Simulation summary

formula & system & method & remark & result \\
\hline
OSG network (SiCOH) of composition Si22C22O33H66 with as many CH3 groups as silicon atoms & reaction Si-CH3 + H2O → Si-OH + CH4 of one molecule with one Si-CH3 bond, at one 1.84 Å bond picked for a low transition state, with the attacked Si bonded to 3 O and 1 C, and the leaving C to 3 H and 1 Si at angles of 111°, 111° and 112° to the bond & PBE0-D3(BJ) on r2SCAN+rVV10 geometries & barely checked against measurements; the glass is a bond-switching model; probably about 0.2 eV too low, to judge by coupled cluster on molecules & ΔE‡ (relative to the separated gas molecule and glass) 1.61 eV; barrier height from the molecule's lowest-energy configuration adjacent to the bond 1.97 eV \\
bare W(110) & reaction Mo(NMe2)4 → C8H23MoN4* + H* (by C-H scission; Mo(NMe2)4 = tetrakis(dimethylamido)molybdenum) at a full inhibitor layer of bis(dimethylamino)dimethylsilane (bound by SiMe2(NMe2)2 → SiC4H12N* + C2H6N*; 1.3 per nm²), 1.48 nm² cell & r2SCAN+rVV10 & not checked against measurements & ΔE_TS (vs. separated reactants) 0.93 eV; activation energy E_a referenced to the adsorbed state 1.60 eV; ΔE‡ shift of the TS level by the inhibitor (inhibited − uninhibited, best site on each) 5.32 eV; ΔE, separated reactants → adsorbed products -0.01 eV \\
amorphous SiO2 with 4.1 OH per nm² & reaction O-[C4H12NSi]* + Hf(NEtMe)4 → O-Hf(NEtMe)3* + [C4H12NSi]NEtMe (Hf(NEtMe)4 = tetrakis(ethylmethylamido)hafnium) at a full inhibitor layer of bis(dimethylamino)dimethylsilane (bound by SiMe2(NMe2)2 + H* → SiC4H12N* + C2H7N; 2.1 per nm²), 1.45 nm² cell & ωB97M-V//r2SCAN+rVV10 & not checked against measurements; an unconfirmed saddle; one patch of a glass that a learned potential made; the slab has a lower form & ΔE_TS (vs. separated reactants) 1.25 eV; activation energy E_a referenced to the adsorbed state 2.14 eV \\
amorphous Si3N4 with 4.3 NH2 and 4.3 NH per nm² & reaction Ru(chd)(CO)3 → Ru(chd)(CO)2* + CO (Ru(chd)(CO)3 = tricarbonyl(1,3-cyclohexadiene)ruthenium) at a full inhibitor layer of acetic acid (bound by AcOH + NH2* → C2H3O2* + NH3; 4.3 per nm²), less one molecule per cell,, 1.16 nm² cell & rev-vdW-DF2//r2SCAN+rVV10 & not checked against measurements; an unconfirmed saddle; its edge-sharing tetrahedra may be unusually reactive; one patch of a glass that a learned potential made; the slab has a lower form & ΔE_TS (vs. separated reactants) 1.05 eV; activation energy E_a referenced to the adsorbed state 1.69 eV; ΔE‡ shift of the TS level by the inhibitor (inhibited − uninhibited, best site on each) 0.17 eV \\
pristine Ru(0001) & reaction RuCp2 → C10H9Ru* + H* (by C-H scission; RuCp2 = bis(cyclopentadienyl)ruthenium) at a full inhibitor layer of butanal (bound by butanal → C4H7O* + ½ H2; 3.8 per nm²), 1.57 nm² cell & optB88-vdW//r2SCAN+rVV10 & not checked against measurements; the inhibitors move aside, over an unknown barrier & ΔE_TS (vs. separated reactants) 1.07 eV; activation energy E_a referenced to the adsorbed state 1.90 eV; ΔE‡ shift of the TS level by the inhibitor (inhibited − uninhibited, best site on each) 2.63 eV; ΔE, separated reactants → adsorbed products -0.29 eV \\
amorphous MoO3 with 4.1 OH per nm² (a model of molybdenum's native oxide) & reaction O-H* + MoO2Cl2 → O-MoO2Cl* + HCl at a full inhibitor layer of 3-hexyne (bound by hexyne + H* → C6H11*; 2.7 per nm²), less one molecule per cell,, 1.46 nm² cell & r2SCAN+rVV10 & not checked against measurements; from a constrained structure, not a true saddle; one patch of a glass that a learned potential made; the products lie above the transition state & ΔE_TS (vs. separated reactants) 0.00 eV; ΔE‡ shift of the TS level by the inhibitor (inhibited − uninhibited, best site on each) -0.02 eV \\
pristine Cu(111) & reaction [C5HF6O2]* + HfCl4 → Cl* + [C5HF6O2]HfCl3* at a full inhibitor layer of hexafluoroacetylacetone (enol) (bound by Hhfac → C5HO2F6* + ½ H2; 2.7 per nm²), 1.48 nm² cell & optB88-vdW//r2SCAN+rVV10 & not checked against measurements; a higher saddle may lie on the way; the top may be a constrained point on the way into the layer & ΔE_TS (vs. separated reactants) 0.08 eV \\
amorphous Al2O3 with 7.2 OH per nm² & reaction O-H* + MoCl5 → O-MoCl4* + HCl at a full inhibitor layer of phenol (bound by phenol + OH* → C6H5O* + H2O; 3.6 per nm²), less one molecule per cell,, 1.11 nm² cell & r2SCAN+rVV10 & not checked against measurements; one patch of a glass that a learned potential made; the slab has a lower form & ΔE_TS (vs. separated reactants) -0.24 eV; activation energy E_a referenced to the adsorbed state 1.07 eV; ΔE‡ shift of the TS level by the inhibitor (inhibited − uninhibited, best site on each) 1.08 eV; ΔE, separated reactants → adsorbed products -0.82 eV; energy of the separated products relative to the separated reactants -0.63 eV \\
amorphous HfO2 with 6.7 OH per 100 Å² of surface & reaction O-H* + Hf(NMe2)4 → O-Hf(NMe2)3* + HNMe2 (Hf(NMe2)4 = tetrakis(dimethylamido)hafnium) at a full inhibitor layer of methanethiol (bound by MeSH + OH* → CH3S* + H2O; 3.3 per nm²), 1.19 nm² cell & HSE06-D3(BJ)//r2SCAN+rVV10 & not checked against measurements; from a constrained structure, not a true saddle; one patch of a glass that a learned potential made & ΔE_TS (vs. separated reactants) -1.40 eV; ΔE‡ shift of the TS level by the inhibitor (inhibited − uninhibited, best site on each) 0.66 eV \\
bare (100) face of TiN & reaction Mo(PhEt)2 → Mo(PhEt)* + PhEt* (Mo(PhEt)2 = bis(ethylbenzene)molybdenum) at a full inhibitor layer of butylphosphonic acid (bound by BuPO3H2 → PC4H10O3* + ½ H2; 5.6 per nm²), less one molecule per cell,, 1.78 nm² cell & optB88-vdW//r2SCAN+rVV10 & not checked against measurements; a structure isn't fully relaxed; a surface atom is drawn up, over an unknown barrier; its electronic state is in doubt; the top may be a constrained point on the way into the layer & ΔE_TS (vs. separated reactants) 7.54 eV; ΔE‡ shift of the TS level by the inhibitor (inhibited − uninhibited, best site on each) 7.70 eV \\
organosilicate glass (SiCOH) with two methyl groups to three Si (modelled as Si27C18O45H54) & reaction Si-O + HBr → Si-Br + H-O of one molecule with one Si-O bond, at one 1.62 Å bond picked as typical, with the attacked Si bonded to 3 O and 1 C, and the leaving O to 2 Si at an angle of 150° to the bond & r2SCAN+rVV10 & barely checked against measurements; the glass is a bond-switching model; probably about 0.2 eV too low, to judge by coupled cluster on molecules & ΔE‡ (relative to the separated gas molecule and glass) 1.32 eV; barrier height from the molecule's lowest-energy configuration adjacent to the bond 1.58 eV \\
pristine Mo(110) & reaction MoOCl4 → MoOCl3* + Cl* at a full inhibitor layer of acetylacetone (enol) (bound by Hacac → C5H7O2* + ½ H2; 3.3 per nm²), 1.54 nm² cell & optB88-vdW//r2SCAN+rVV10 & not checked against measurements; an unconfirmed saddle & ΔE_TS (vs. separated reactants) -0.88 eV \\